1. amorphous SiO2 with 4.1 OH per nm², C atom (in a molecule with no bond to the surface; bonded to 3 H and Si; one of 3 alike) of intact adsorbed SiMe3(NMe2), coverage 0.69 per nm²: PBEsol ΔSCF on r2SCAN+rVV10 geometries (remark: its lab check passed, but had no case like this; one small patch, and a learned potential made the glass; the surface is metastable, as it has a lower form) C 1s binding energy (referenced to the vacuum level of the adsorbate-free surface, calibrated to one measured line) 289.44 eV